Relaxed structures from a DFT study of IrCl3 adsorbed on Ir(111) precovered with 7.8 NH per nm²

They can include metastable forms and reference structures, such as a clean host or a free molecule. Learned potentials proposed many of the starting structures, and made any amorphous part.

A slab (H8Ir96N8), relaxed in rev-vdW-DF2 with the first 64 atoms held:
112
Lattice="10.9144 0 0 -5.4572 9.4522 0 0 0 27.5" pbc="T T F"
Ir 1.364 0.788 6
Ir 4.093 0.788 6
Ir 6.822 0.788 6
Ir 9.55 0.788 6
Ir 0 3.151 6
Ir 2.729 3.151 6
Ir 5.457 3.151 6
Ir 8.186 3.151 6
Ir -1.364 5.514 6
Ir 1.364 5.514 6
Ir 4.093 5.514 6
Ir 6.822 5.514 6
Ir -2.729 7.877 6
Ir 0 7.877 6
Ir 2.729 7.877 6
Ir 5.457 7.877 6
Ir 0 0 8.228
Ir 2.729 0 8.228
Ir 5.457 0 8.228
Ir 8.186 0 8.228
Ir -1.364 2.363 8.228
Ir 1.364 2.363 8.228
Ir 4.093 2.363 8.228
Ir 6.822 2.363 8.228
Ir -2.729 4.726 8.228
Ir 0 4.726 8.228
Ir 2.729 4.726 8.228
Ir 5.457 4.726 8.228
Ir -4.093 7.089 8.228
Ir -1.364 7.089 8.228
Ir 1.364 7.089 8.228
Ir 4.093 7.089 8.228
Ir 0 1.575 10.456
Ir 2.729 1.575 10.456
Ir 5.457 1.575 10.456
Ir 8.186 1.575 10.456
Ir -1.364 3.938 10.456
Ir 1.364 3.938 10.456
Ir 4.093 3.938 10.456
Ir 6.822 3.938 10.456
Ir -2.729 6.301 10.456
Ir 0 6.301 10.456
Ir 2.729 6.301 10.456
Ir 5.457 6.301 10.456
Ir -4.093 8.665 10.456
Ir -1.364 8.665 10.456
Ir 1.364 8.665 10.456
Ir 4.093 8.665 10.456
Ir 1.364 0.788 12.684
Ir 4.093 0.788 12.684
Ir 6.822 0.788 12.684
Ir 9.55 0.788 12.684
Ir 0 3.151 12.684
Ir 2.729 3.151 12.684
Ir 5.457 3.151 12.684
Ir 8.186 3.151 12.684
Ir -1.364 5.514 12.684
Ir 1.364 5.514 12.684
Ir 4.093 5.514 12.684
Ir 6.822 5.514 12.684
Ir -2.729 7.877 12.684
Ir 0 7.877 12.684
Ir 2.729 7.877 12.684
Ir 5.457 7.877 12.684
Ir 0.014 0.008 14.892
Ir 2.727 0.01 14.905
Ir 5.463 0.007 14.87
Ir 8.19 0.012 14.869
Ir -1.36 2.371 14.913
Ir 1.388 2.367 14.945
Ir 4.101 2.374 14.919
Ir 6.811 2.356 14.859
Ir -2.717 4.722 14.936
Ir 0.009 4.712 14.896
Ir 2.729 4.716 14.898
Ir 5.461 4.716 14.943
Ir -1.351 7.08 14.919
Ir 1.368 7.065 14.921
Ir 4.089 7.074 14.911
Ir 6.823 7.077 14.878
Ir -0.025 1.494 17.137
Ir 8.19 1.533 17.148
Ir 6.841 3.872 17.096
Ir -4.126 8.701 17.094
Ir -1.31 8.673 17.064
Ir 1.419 8.66 17.051
Ir 4.07 8.735 17.056
Ir 2.733 1.476 17.247
Ir -1.386 3.906 17.215
Ir 4.156 3.953 17.247
Ir -2.767 6.347 17.17
Ir -0.008 6.407 17.23
Ir 2.785 6.396 17.237
Ir 5.517 6.353 17.183
Ir 5.52 1.553 17.26
Ir 1.361 3.918 17.383
N -1.422 5.55 18.409
N 4.187 5.582 18.442
N -4.076 7.218 18.45
N 4.151 0.65 18.46
N 6.922 2.383 18.471
N -0.096 2.981 18.461
N 2.823 3.066 18.457
N 1.375 5.654 18.452
H -1.433 5.571 19.435
H 4.136 0.622 19.485
H 6.944 2.375 19.496
H -0.139 2.96 19.486
H 2.85 3.036 19.484
H 4.192 5.614 19.467
H 1.366 5.71 19.477
H -4.083 7.191 19.475
